Calculated properties

With transition-state theory on r²SCAN+rVV10, we obtain for the reaction O-H* + Ru(tmm)(CO)3 → O-Ru(CO)3(tmm·H)* (Ru(tmm)(CO)3 = tricarbonyl(trimethylenemethane)ruthenium) at a full inhibitor layer of butylphosphonic acid (bound by BuPO3H2 + OH* → PC4H10O3* + H2O; 3.4 per nm²) on amorphous TiO<sub>2</sub> surface bearing 4.1 OH groups per nm² (lateral cell area 1.46 nm², under 10 Pa of gas) (remark: not checked against measurements; from a constrained structure, not a true saddle; one patch of a glass that a learned potential made; the final products' energy is unknown; with estimated vibrations) a base-10 logarithm of the per-site net rate in s⁻¹ at 150 °C, assuming no competing reactions of -63.1, a base-10 logarithm of the per-site net rate in s⁻¹ at 250 °C, assuming no competing reactions of -51.2 and a base-10 logarithm of the per-site net rate in s⁻¹ at 350 °C, assuming no competing reactions of -43.1.
Calculations on the reaction Mo(MeCp)(CO)2(NO) → Mo(MeCp)(CO)(NO)* + CO (Mo(MeCp)(CO)2(NO) = dicarbonyl(methylcyclopentadienyl)(nitrosyl)molybdenum) at a full inhibitor layer of acetylacetone (enol) (bound by Hacac + NH2* → C5H7O2* + NH3; 3.4 per nm²) on a-Si<sub>3</sub>N<sub>4</sub> with 4.3 NH<sub>2</sub>/nm² and 4.3 NH/nm² (lateral cell area 1.16 nm², under 10 Pa of gas) with transition-state theory on optB88-vdW//r²SCAN+rVV10 (remark: not checked against measurements; from a constrained structure, not a true saddle; its edge-sharing tetrahedra may be unusually reactive; one patch of a glass that a learned potential made; the final products' energy is unknown; the slab has a lower form; with estimated vibrations) yield a base-10 logarithm of the per-site net rate in s⁻¹ at 150 °C, assuming no competing reactions of -49.1, a base-10 logarithm of the per-site net rate in s⁻¹ at 250 °C, assuming no competing reactions of -40.0 and a base-10 logarithm of the per-site net rate in s⁻¹ at 350 °C, assuming no competing reactions of -33.9.
With transition-state theory on optB88-vdW//r²SCAN+rVV10, we obtain for the reaction HfCl4 → HfCl3* + Cl* at a full inhibitor layer of pivalic acid (bound by tBuCOOH → C5H9O2* + ½ H2; 3.4 per nm²) on clean (111) surface of copper (lateral cell area 1.48 nm², under 10 Pa of gas) (remark: not checked against measurements; from a constrained structure, not a true saddle; the inhibitors move aside, over an unknown barrier; the top may be a constrained point on the way into the layer; with estimated vibrations) a base-10 logarithm of the per-site net rate in s⁻¹ at 150 °C, assuming no competing reactions of -11.2, a base-10 logarithm of the per-site net rate in s⁻¹ at 250 °C, assuming no competing reactions of -9.2 and a base-10 logarithm of the per-site net rate in s⁻¹ at 350 °C, assuming no competing reactions of -7.8.
With transition-state theory on HSE06-D3(BJ)//r²SCAN+rVV10, we obtain for the reaction Hf(NMe2)4 → HfC8H24N4(H)* (in which the surface's O-H bond parts, with what it took from the surface in brackets; Hf(NMe2)4 = tetrakis(dimethylamido)hafnium) at a full inhibitor layer of butylamine (bound by BuNH2 + OH* → C4H10N* + H2O; 4.2 per nm²), less one molecule per cell, on amorphous HfO2 with 6.7 OH per nm² (1.19 nm² cell, gas at 10 Pa) (remark: not checked against measurements; from a constrained structure, not a true saddle; one patch of a glass that a learned potential made; the product can fall back, so it assumes a further step that takes 1 s; the top may be a constrained point on the way into the layer; with estimated vibrations) a base-10 logarithm of the per-site net rate in s⁻¹ at 150 °C, assuming no competing reactions of -11.9, a base-10 logarithm of the per-site net rate in s⁻¹ at 250 °C, assuming no competing reactions of -13.6 and a base-10 logarithm of the per-site net rate in s⁻¹ at 350 °C, assuming no competing reactions of -14.8.
With transition-state theory on r²SCAN+rVV10, we obtain for the reaction [C6H6N]* + Ru(C6H6)(chd) → [C6H6N]Ru(C6H6)* + chd (Ru(C6H6)(chd) = (benzene)(1,3-cyclohexadiene)ruthenium) at a full inhibitor layer of aniline (bound by aniline → C6H6N* + ½ H2; 4.5 per nm²) on clean (100)-oriented TiN surface (lateral cell area 1.78 nm², under 10 Pa of gas) (remark: not checked against measurements; from a constrained structure, not a true saddle; the final products' energy is unknown; with estimated vibrations) a base-10 logarithm of the per-site net rate in s⁻¹ at 150 °C, assuming no competing reactions of -60.6, a base-10 logarithm of the per-site net rate in s⁻¹ at 250 °C, assuming no competing reactions of -49.2 and a base-10 logarithm of the per-site net rate in s⁻¹ at 350 °C, assuming no competing reactions of -41.5.
With transition-state theory on r²SCAN+rVV10, we obtain for the reaction Mo(C6H6)(C6H6·H)* + H2 → MoH(C6H6)(C6H6·H)* + H* (with that H on an atom that held the fragment, and then MoC12H14 leaves to the gas) on amorphous SiO2 with 4.1 OH per nm², carrying the product of O-H* + Mo(C6H6)2 → O-Mo(C6H6)(C6H6·H)* (lateral cell area 1.45 nm², under 10 Pa of gas) (remark: not checked against measurements; a lower path may exist; an upper limit; one patch of a glass that a learned potential made; the precursor's own reaction is doubtful; the slab has a lower form; with estimated vibrations) a base-10 logarithm of the per-site net rate in s⁻¹ at 150 °C, assuming no competing reactions of -5.4, a base-10 logarithm of the per-site net rate in s⁻¹ at 250 °C, assuming no competing reactions of -3.1, a base-10 logarithm of the per-site net rate in s⁻¹ at 350 °C, assuming no competing reactions of -1.9 and a base-10 logarithm of the per-site net rate in s⁻¹ at 450 °C, assuming no competing reactions of -1.2.
With transition-state theory on HSE06-D3(BJ)//r²SCAN+rVV10, we obtain for the reaction O-H* + MoO2Cl2 → O-MoO2Cl* + HCl at a full inhibitor layer of ethanol (bound by EtOH + OH* → C2H5O* + H2O; 3.4 per nm²), less one molecule per cell, on W native oxide, modeled as a-WO<sub>3</sub> with 4.1 OH/nm² (lateral cell area 1.46 nm², under 10 Pa of gas) (remark: not checked against measurements; from a constrained structure, not a true saddle; one patch of a glass that a learned potential made; with estimated vibrations) a base-10 logarithm of the per-site net rate in s⁻¹ at 250 °C, assuming no competing reactions of -1.1, a base-10 logarithm of the per-site net rate in s⁻¹ at 400 °C, assuming no competing reactions of -1.0 and a base-10 logarithm of the per-site net rate in s⁻¹ at 550 °C, assuming no competing reactions of -0.9.
Calculations on the reaction Hf(NMe2)4 → C8H23HfN4* + H* (by C-H scission; Hf(NMe2)4 = tetrakis(dimethylamido)hafnium) at a full inhibitor layer of butylamine (bound by BuNH2 → C4H10N* + ½ H2; 2.5 per nm²) on clean (0001) surface of ruthenium (lateral cell area 1.57 nm², under 10 Pa of gas) with transition-state theory on optB88-vdW//r²SCAN+rVV10 (remark: not checked against measurements; assumes that the H is carried off; with estimated vibrations) yield a base-10 logarithm of the per-site net rate in s⁻¹ at 150 °C, assuming no competing reactions of -6.0, a base-10 logarithm of the per-site net rate in s⁻¹ at 250 °C, assuming no competing reactions of -6.2 and a base-10 logarithm of the per-site net rate in s⁻¹ at 350 °C, assuming no competing reactions of -6.2.